Simulation summary

Li2HgSiSe4 in P-42m, carriers: holes, per-atom: 0.05 by r²SCAN => r2SCAN Tc for p-type doping of 0.05 holes per atom 1.4 K, superconducting critical temperature Tc at a hole doping of 0.05 per atom (anisotropic theory, r2SCAN) 1.6 K, e-ph coupling parameter for 0.05 doped holes per atom using the r²SCAN functional 0.53, logarithmic average phonon frequency ω_log at 0.05 holes per atom in r2SCAN 10.0 meV
chalcopyrite magnesium silicon arsenide, carriers: holes, per-atom: 0.05 by r²SCAN => r2SCAN Tc for p-type doping of 0.05 holes per atom 2.9 K, superconducting critical temperature Tc at a hole doping of 0.05 per atom (anisotropic theory, r2SCAN) 3.1 K, e-ph coupling parameter for 0.05 doped holes per atom using the r²SCAN functional 0.54, logarithmic average phonon frequency ω_log at 0.05 holes per atom in r2SCAN 18.1 meV
CdGe2As2Cl2 in P-3m1, carriers: holes, per-atom: 0.05 by r²SCAN => r2SCAN Tc for p-type doping of 0.05 holes per atom 0.6 K, superconducting critical temperature Tc at a hole doping of 0.05 per atom (anisotropic theory, r2SCAN) 0.6 K, e-ph coupling parameter for 0.05 doped holes per atom using the r²SCAN functional 0.42, logarithmic average phonon frequency ω_log at 0.05 holes per atom in r2SCAN 11.1 meV
HgSn2Se3 in R3m, carriers: holes, per-atom: 0.05 by r²SCAN => r2SCAN Tc for p-type doping of 0.05 holes per atom 4.2 K, superconducting critical temperature Tc at a hole doping of 0.05 per atom (anisotropic theory, r2SCAN) 4.5 K, e-ph coupling parameter for 0.05 doped holes per atom using the r²SCAN functional 0.81, logarithmic average phonon frequency ω_log at 0.05 holes per atom in r2SCAN 8.0 meV
MgSb2Te4 in R-3m, carriers: holes, per-atom: 0.05 by r²SCAN => r2SCAN Tc for p-type doping of 0.05 holes per atom 0.0 K, superconducting critical temperature Tc at a hole doping of 0.05 per atom (anisotropic theory, r2SCAN) 0.1 K, e-ph coupling parameter for 0.05 doped holes per atom using the r²SCAN functional 0.33, logarithmic average phonon frequency ω_log at 0.05 holes per atom in r2SCAN 9.1 meV
YCuSnSe3 in R3m, carriers: holes, per-atom: 0.05 by r²SCAN => r2SCAN Tc for p-type doping of 0.05 holes per atom 0.0 K, superconducting critical temperature Tc at a hole doping of 0.05 per atom (anisotropic theory, r2SCAN) 0.0 K, e-ph coupling parameter for 0.05 doped holes per atom using the r²SCAN functional 0.18, logarithmic average phonon frequency ω_log at 0.05 holes per atom in r2SCAN 10.8 meV
RhAsTe in P2_13, carriers: holes, per-atom: 0.05 by r²SCAN => r2SCAN Tc for p-type doping of 0.05 holes per atom 4.6 K, superconducting critical temperature Tc at a hole doping of 0.05 per atom (anisotropic theory, r2SCAN) 5.0 K, e-ph coupling parameter for 0.05 doped holes per atom using the r²SCAN functional 0.61, logarithmic average phonon frequency ω_log at 0.05 holes per atom in r2SCAN 17.8 meV
YSbS3 in Pnma, carriers: holes, per-atom: 0.05 by r²SCAN => r2SCAN Tc for p-type doping of 0.05 holes per atom 0.0 K, superconducting critical temperature Tc at a hole doping of 0.05 per atom (anisotropic theory, r2SCAN) 0.0 K, e-ph coupling parameter for 0.05 doped holes per atom using the r²SCAN functional 0.29, logarithmic average phonon frequency ω_log at 0.05 holes per atom in r2SCAN 13.9 meV
BeCN2 in Cmc21, carriers: holes, per-atom: 0.05 by r²SCAN => r2SCAN Tc for p-type doping of 0.05 holes per atom 2.3 K, superconducting critical temperature Tc at a hole doping of 0.05 per atom (anisotropic theory, r2SCAN) 3.1 K, e-ph coupling parameter for 0.05 doped holes per atom using the r²SCAN functional 0.42, logarithmic average phonon frequency ω_log at 0.05 holes per atom in r2SCAN 45.9 meV
Li2PbSnTe3 in R-3m, carriers: holes, per-atom: 0.05 by r²SCAN => r2SCAN Tc for p-type doping of 0.05 holes per atom 12.6 K, superconducting critical temperature Tc at a hole doping of 0.05 per atom (anisotropic theory, r2SCAN) 12.6 K, e-ph coupling parameter for 0.05 doped holes per atom using the r²SCAN functional 1.87, logarithmic average phonon frequency ω_log at 0.05 holes per atom in r2SCAN 6.8 meV
aluminium antimonide in P4_2/mnm, carriers: holes, per-atom: 0.05 by r²SCAN => r2SCAN Tc for p-type doping of 0.05 holes per atom 0.0 K, superconducting critical temperature Tc at a hole doping of 0.05 per atom (anisotropic theory, r2SCAN) 0.0 K, e-ph coupling parameter for 0.05 doped holes per atom using the r²SCAN functional 0.30, logarithmic average phonon frequency ω_log at 0.05 holes per atom in r2SCAN 13.2 meV
K3CuSn2Si2 in Pmmn, carriers: holes, per-atom: 0.05 by r²SCAN => r2SCAN Tc for p-type doping of 0.05 holes per atom 0.0 K, superconducting critical temperature Tc at a hole doping of 0.05 per atom (anisotropic theory, r2SCAN) 0.0 K, e-ph coupling parameter for 0.05 doped holes per atom using the r²SCAN functional 0.29, logarithmic average phonon frequency ω_log at 0.05 holes per atom in r2SCAN 11.9 meV